Simulation summary

ZrSiO4 (I41/amd), nearest-neighbor Al_Si–P_Si pair, charge +1, spin 1/2, about Cs symmetry, nucleus: Zr with 8 O at 2.12 to 2.34 Å, 2.34 Å from the atom with the most spin
functional: HSE06
remark: the isotropic part lacks core polarization
⁹¹Zr dipolar hyperfine term T (A∥ = a_iso + 2T): 0.36 MHz